Simulation summary

Formula; Space group; System; Functional; Remark; Result
the aqueous cleavage of the Si-N bond of Si(CH3)(OH)2-NHSiH3 (a cluster model of SiCN) by H2F3⁻; -; 3 further explicit waters, etchant at 1 mol/L, associative path; PBE0-D3(BJ)/SMD//B3LYP-D4; "this method missed its lab check; the change with temperature is unreliable; ωB97M-V's Si-N barriers are far below those from measured etch rates"; lg(k/s⁻¹) per bond from Eyring theory at 80 °C and c(etchant) = 1 mol/L 2.1
4H-SiC; -; complex formed by aluminum at the silicon position and aluminum at the silicon position, 4H, charge state -1, spin 1/2, hh configuration on the Si sublattice, near-Cs symmetry; r²SCAN on HSE06 geometries; -; "net unpaired spin on all aluminum atoms combined 0.05 electrons; net unpaired spin on all carbon atoms combined 0.94 electrons; net unpaired spin on all silicon atoms combined 0.01 electrons"
gaseous Mo(MeCp)(CO); -; name: carbonyl(methylcyclopentadienyl)molybdenum; r²SCAN-D4//ωB97X-D3(BJ); a ground state's spin is unsure; adiabatic electron affinity 0.88 eV
amorphous InZnO_x (In/Zn = 1/2); -; "O atom (bonded to 4 Zn; 3.22 Å from the defect) at an O vacancy (charge +2; the missing O was bonded to 1 In and 3 Zn; nearest metals Zn at 2.5 Å, In at 2.8 Å, Zn at 2.9 Å, Zn at 3.0 Å and Zn at 3.1 Å)"; r2SCAN meta-GGA; "such values missed their lab check; a learned potential made the glass"; "oxygen-17 quadrupolar coupling C_Q 2.00 MHz; η (EFG) 0.51"
HfO2; Pca21; Si on Hf's site next to a vacancy of O, charge -1, spin 1/2, on the O site with 3 Hf at a mean 2.10 Å, about C1 symmetry; HSE06 hybrid DFT; the electron may be partly the host's own; "net unpaired spin on all hafnium atoms combined 0.19 electrons; net unpaired spin on all oxygen atoms combined 0.31 electrons; net unpaired spin on all silicon atoms combined 0.49 electrons"
bare InAs(110); -; "C atom (in C2H6Al; bonded to 3 H and Al; C-Al 1.98 Å) of the adsorbed product of the step AlMe3 → AlMe2* + Me*, coverage 0.64 per nm²"; PBEsol ΔSCF on r²SCAN+rVV10 geometries; "not checked against measurements; the product may have lower forms"; C 1s binding energy shift relative to C bonded to 3 H and Al in gas-phase trimethylaluminum -1.22 eV
Ta4N5; I4/m; Ir on N's site, the lowest of the inequivalent sites; r2SCAN meta-GGA; not checked against measurements; defect formation energy of dissolved Ir, chemical potentials set by bulk Ir and N2 4.19 eV
W(110) with 7.1 nm⁻² of Cl added to the clean surface; -; one impact of a neutral 25 eV Ar atom, incident along the surface normal, on a trajectory passing 1.48 Å from the Cl atom 1.9 Å above the top and 0.57 Å from the W atom at the top, substrate at 0 K, depth measured down from the topmost host atom, negative above it; r²SCAN molecular dynamics; one trajectory, not a mean; potential energy change at 226.2 fs 8.82 eV
ferroelectric LiTaO3; -; palladium at the tantalum position; r2SCAN meta-GGA; this charge state isn't settled; Q_Bader(Pd), q = +3 1.63 e
aqueous-phase oxidation of the silicon–germanium bond in SiH(GeH3)2-GeH3 (a model cluster for SiGe) using H2O2 as the oxidant along with HCl; -; +3 explicit H2O, [preassociated etchant] = 1 M, one-step oxidation; ωB97M-V/SMD//B3LYP-D4; this method missed its lab check; "ΔG of the reactant complex vs. separated reactants (25 °C) 25.5 kJ mol⁻¹; Gibbs energy barrier ΔG‡ from separated reactants, new Si-O and Ge-O bonds, cleaved Si-Ge and O-O bonds and 2 H transfers, 25 °C 141.2 kJ mol⁻¹; G_rel of the product complex (25 °C, reference: infinitely separated reactants) -394.8 kJ mol⁻¹"
tetragonal Ti2CN; No. 141; vacancy-mediated manganese diffusion, alloy with ordered site occupancy, diffusing atom at a Ti lattice site, forming a pair with a missing Ti atom; r2SCAN meta-GGA; not checked against measurements; Eb(solute–vacancy), with Eb > 0 for attraction 0.21 eV
the aqueous cleavage of the Ga-N bond of GaCl2(H2O)-NH2 (a cluster model of GaN) by HCl; -; 3 further explicit waters, etchant at 1 mol/L, its parts already together, a path on which the metal first binds the new group; r²SCAN-D4/SMD//B3LYP-D4; "this method missed its lab check; the metal has fewer neighbors than in many solids, so may react far more easily than its film; the metal may hold too few waters; ωB97M-V's barriers on metals are below measured ones"; "overall free-energy barrier ΔG‡ (25 °C, largest climb from the reactants or any earlier minimum) 39.6 kJ mol⁻¹; log₁₀(k_TST/s⁻¹) per bond (25 °C, [preassociated etchant] = 1 M) 5.9"
hexagonal TaN; No. 189; phosphorus interstitial defect, lowest-energy site, kick-out configuration with P on the N site, P coordinated by 5 N and 5 Ta, host N displaced from lattice sites, P from PH3 releasing H2; r2SCAN meta-GGA; "not checked against measurements; the small cell strains the interstitial, raising its energy"; "solution energy without ZPE correction 4.83 eV; ZPE-corrected solution energy 4.68 eV"
Co at the Σ27 (115)[1-10] symmetric tilt grain boundary in fcc Cu; -; substituting for Cu, 1.0 solute atoms per nm²; LDA + Landauer transport; "the same calculation in r2SCAN missed its lab check on pure metals' clean boundaries; may depend on the cell's size; the solute hardly binds there; the solute's site lies off the boundary plane; what a magnetic solute adds depends strongly on the functional; may not be converged; the boundary changed form in its last relaxation"; "AR_↑ 0.253 fΩ m²; specific resistance of the spin-down channel 0.589 fΩ m²"
N substituting for Si, plus added H, near the SiO2/Si(001) interface in structural model 3; -; 0.8 angstroms inside the SiO2 (amorphous) from interface 1; r2SCAN meta-GGA; "one site in one model; shallow levels aren't counted"; charge state stable for all Fermi levels in the Si band gap 0.00 e
GaN(10-10) with each surface Ga terminated by one F and each surface N by one H; -; etch step *GaF + HF(g) → *GaF-F + H (on 1 N) (HF splitting its H-F bond), cell area 0.99 nm²; HSE06-D3(BJ)//r²SCAN+rVV10; the saddle covers only a later part of the step; calculated thin-slab energy gap at the reaction saddle point, taking surface states into account 3.85 eV